First-principles data

monoclinic IGZO (InGaZnO4) (P2/m), nearest-neighbor W_In–Mg_Zn pair, Ga and Zn ordered in rows, charge +1, spin 1, on the In site with 6 O at a mean 2.19 Å, about C1 symmetry, nucleus: In with 6 O at 2.14 to 2.23 Å, 3.34 Å from the atom with the most spin / DD-PBE0 on HSE06 geometries (remark: sensitive to the k-mesh) / quadrupole coupling eQVzz/h of ¹¹⁵In 154 MHz / net spin on the atom (in its Voronoi cell) 0.017 electrons
Si–N bond scission by aqueous HF/HCl in the SiN_x model cluster Si(NH2)2(OH)-N(SiH3)2, 3 further explicit waters, etchant at 1 mol/L, its parts already together, associative path / ωB97M-V/C-PCM//B3LYP-D4 (remark: this method missed its lab check) / Gibbs energy of the reactant complex relative to the separated reactants (25 °C) -33.2 kJ/mol / Gibbs energy of the first transition state relative to the separated reactants (Si-F forms and H transfer, 25 °C) -9.2 kJ/mol / Gibbs energy of the first intermediate relative to the separated reactants (adduct, 25 °C) -42.0 kJ/mol / Gibbs energy of the second intermediate relative to the separated reactants (adduct, 25 °C) -103.5 kJ/mol / Gibbs energy of the third transition state relative to the separated reactants (Si-O forms, 25 °C) -92.7 kJ/mol / Gibbs energy of the third intermediate relative to the separated reactants (adduct, 25 °C) -109.7 kJ/mol
layer of F atoms adsorbed on the (111) surface of NiSi2 terminated by Si, 5.9 F atoms/nm² / r2SCAN+rVV10 on rescaled rev-vdW-DF2 geometries (remark: the same calculation in rev-vdW-DF2 missed its lab check on pure metals) / mean adsorption energy per F atom (F taken from gaseous HF minus ½ H2, negative if exothermic) -1.51 eV
gallium nitride (GaN), Ag_i center, charge +2, spin 1/2, about Cs symmetry, nucleus: Ag with 5 N at 2.07 to 2.45 Å and 5 Ga at 2.35 to 2.57 Å, part of the defect, 2.07 Å from the atom with the most spin / r2SCAN on HSE06 geometries / net spin on the atom (in its Voronoi cell) 0.116 electrons
nitrogen substituting for oxygen together with added fluorine near the amorphous Al2O3/amorphous InGaZnO4 interface, 2.5 Å into the amorphous InGaZnO4 from interface 1 / HISS (remark: one site in one model; not checked against measurements) / binding energy (positive if bound) relative to a free F atom (charge -1 before and after) 3.26 eV
tetragonal strontium titanate, Tc_Ti center, net spin 2 μB at charge +1 and 3 μB at charge 0 / DD-r2SCAN (remark: depends on the cell's size; may include a distortion of the host itself) / mass-weighted displacement ΔQ between the charge states (+1/0) 1.67 amu^½ Å / largest displacement of an atom between the charge states (+1/0) 0.09 Å
amorphous indium gallium zinc oxide with an atomic ratio of In:Ga:Zn = 1:2:1, O atom (bonded to 2 Ga and 1 Zn at 1.81 to 1.90 Å), defect-free, quenched sample 8 / LAK on r2SCAN geometries (remark: such values missed their lab check; a learned potential made the glass) / quadrupole coupling C_Q of ¹⁷O 5.27 MHz
clean amorphous Al2O3 surface after O-to-S exchange at 14.4 sites per nm², reaction O(surface) + 1/2 S2(g) → S(surface) + 1/2 O2(g), 1.11 nm² cell / rev-vdW-DF2//r2SCAN+rVV10 (remark: not checked against measurements; a rebuilt layer, which a real surface needn't reach; one patch of a glass that a learned potential made; the slab may be too thin) / mean reaction energy (from zero up to this coverage) 2.41 eV